1. in-plane Mo diffusion at the Rh(111)/TiN(111) coincidence interface (Ti-terminated TiN), near-coincidence 16:13 cell, rotated through 13.9°, TiN layer under -0.4% and -0.4% in-plane strain: DFT-r2SCAN (remark: this method missed its lab check; an idealized interface; metastable, as the host can rebuild around the defect) relative energy of the substitutional Mo–vacancy pair on Rh sites, referenced to the most stable Mo state there 1.27 eV